Calculated properties

Q: What does r2SCAN molecular dynamics give for the recoil ejection of SiF from the surface of Si(100)-(2×1), with one H on each dimer atom, then modified (H replaced by F: 0.8 per nm²) (kick along the outward normal to the group SiF as a whole, which has 3 Si-Si bonds to the surface and whose Si lies 1.51 Å below the highest atom, 1.18 nm² cell at 0 K, one trajectory after a recoil of 8.685 eV)?
A: The SiF kinetic energy perpendicular to the surface at 8.8 fs is 7.69 eV, the SiF kinetic energy perpendicular to the surface at 19.3 fs is 5.37 eV, the SiF kinetic energy perpendicular to the surface at 31.3 fs is 3.39 eV, the SiF kinetic energy perpendicular to the surface at 44.8 fs is 2.48 eV, the SiF kinetic energy perpendicular to the surface at 61.3 fs is 1.96 eV and the SiF kinetic energy perpendicular to the surface at 80.8 fs is 1.37 eV.